Computed values

TaMo$_2$N$_3$ (R32, No. 155) | MACE-MPA-0 (machine-learned potential) | heat of formation -0.59 eV atom⁻¹